1. Nb₄RuIrCo₆ (P2/m, monoclinic): SevenNet-l3i5 (machine-learned potential) ΔH_mix relative to Nb₂IrCo₃ (R3̄m) and Nb₂RuCo₃ (R3̄m) -0.648 meV/atom